First-principles data

solid Sn(C9H18NO)(hmds) (C9H18NO has SMILES CC(C)(C)N=C([O-])C(C)(C)C), molecular crystal, space group P21/c, 4 formula units per primitive cell; rev-vdW-DF2; average Sn–O bond length: 2.227 angstrom; average Sn–N bond length: 2.234 angstrom; intermolecular d$_{min}$(H···H): 2.10 angstrom; shortest intermolecular d(C···H): 2.81 angstrom; shortest intermolecular d(Si···H): 3.40 angstrom; shortest intermolecular d(Sn···O): 3.02 angstrom